DFT results

Nd2Ir3RhGe4 (space group P-4m2), at 5 GPa
functional: DFT (r2SCAN)
volume: 17.8 Å3/atom

In3Ga4P6As (space group R3m), +3% biaxial strain in the (0001) plane
functional: DFT-PBEsol
volume: 23.7 Å3/atom